Q: What does r²SCAN+rVV10 give for H-capped Ge(110) (H:Ge = 1:1 in the top layer) carrying 8.8 adsorbed O per nm² (A = 1.36 nm² per surface cell) (remark: from a provisional projection)?
A: The ICOHP_avg,before of retained Ge–Ge back bonds for surface Ge that ends up bonded to 1 added O is -5.32 eV and the final-state average ICOHP of the unbroken back bonds to Ge of surface Ge atoms having 1 added O neighbors is -5.27 eV.